First-principles data

Pd diffusion via vacancies in OsAl in Pm-3m, #221 (on Os's site, paired with a vacancy of Os) was studied in PBEsol on r2SCAN geometries (remark: not checked against measurements), where its solute–vacancy binding energy (positive = attractive) equals 0.20 eV. Within PBEsol on r2SCAN geometries, Sb diffusion via vacancies in NbSi2 in P6_222, #180 (on Si's site, paired with a vacancy of Si) (remark: not checked against measurements) is found to have a solute–vacancy binding energy (positive = attractive) of 0.65 eV.